With r²SCAN, we obtain for Sr3Co2O6 (11-23) [R-3c] a vacuum work function of 4.26 eV.
With r²SCAN, we obtain for the (102) surface of CaFeAl4 [Pmma] a vacuum work function of 3.70 eV.
Calculations on FeCo3Ge (151) [Cmcm] with r²SCAN yield a vacuum work function of 4.73 eV.
With r²SCAN, we obtain for Fe2MoAl (311) [Fm-3m] a vacuum work function of 4.06 eV.
With r²SCAN, we obtain for the (010) surface of CuMnTeO6 [Pc] a vacuum work function of 7.15 eV.
Calculations on the (011) surface of Pd6Au5Ge [Immm] with r²SCAN yield a vacuum work function of 4.90 eV.
With r²SCAN, we obtain for GdZnGe (11-28) [P63/mmc] a vacuum work function of 3.80 eV.
With r²SCAN, we obtain for Ho6NiSe5 (010) [C2/m] (spin polarization neglected) a vacuum work function of 2.99 eV.
Calculations on Mn5Co3 (111) [P4/mmm] with r²SCAN yield a vacuum work function of 4.22 eV.
Calculations on the (113) surface of Sc2NbNi9 [P4/mmm] with r²SCAN yield a vacuum work function of 4.43 eV.
With r²SCAN, we obtain for the (10-12) surface of HgTi3N2 [P63/mmc] a vacuum work function of 3.47 eV.
With r²SCAN, we obtain for HfCo2B2 (112) [I4/mmm] (spin polarization neglected) a vacuum work function of 4.69 eV.
Calculations on Mg2RhCu3 (10-17) [R-3m] with r²SCAN yield a vacuum work function of 3.90 eV.
Calculations on Hf2TcCo (110) [Fm-3m] with r²SCAN yield a vacuum work function of 4.41 eV.
With r2SCAN+rVV10, we obtain for the (111) surface of ScCdIn2 [P4/mmm] a vacuum work function of 4.15 eV.
Calculations on CsCl-type TiZn (110) with r²SCAN yield a vacuum work function of 4.41 eV.
Calculations on CaZr2Ir2 (001) [I4/mmm] with r²SCAN yield a vacuum work function of 2.99 eV.
Calculations on La2TiN3 (010) [C2/c] with r²SCAN yield a vacuum work function of 2.26 eV.
Calculations on MnFeAl12 (010) [Amm2] with r²SCAN yield a vacuum work function of 3.93 eV.
With r²SCAN, we obtain for MgNi2Si2 (001) [I4/mmm] (spin polarization neglected) a vacuum work function of 3.42 eV.
With r²SCAN, we obtain for the (110) surface of EuGa4 [I4/mmm] a vacuum work function of 3.81 eV.
Calculations on the (101) surface of KNi2S2 [I4/mmm] with r²SCAN yield a vacuum work function of 3.03 eV.
With r²SCAN, we obtain for the (10-10) surface of Ti2InC [P63/mmc] a vacuum work function of 4.06 eV.
With r²SCAN, we obtain for CaN2 (110) [I4/mmm] a vacuum work function of 2.13 eV.